Calculated properties

DD-PBE0 on HSE06 geometries run on monoclinic ZrO2, C atom occupying an O lattice site next to a Mg atom occupying a Zr lattice site (C_O–Mg_Zr), charge 0, spin 1, on the O site with 3 Zr at a mean 2.09 Å, about C1 symmetry, nucleus: Zr with 6 O at 2.04 to 2.32 Å and 1 C at 2.52 Å, 2.52 Å from the atom with the most spin (remark: the isotropic part lacks core polarization) finished: axial hyperfine parameter b of ⁹¹Zr (defined by A∥ = a + 2b) = -5.12 MHz